Calculated properties

VMnCAs (space group P-3m1) | DFT-r2SCAN | average volume per atom 12 Å3/atom
Na2UO2(BO3) (space group Cmcm) | r2SCAN+U | bulk modulus B 76 GPa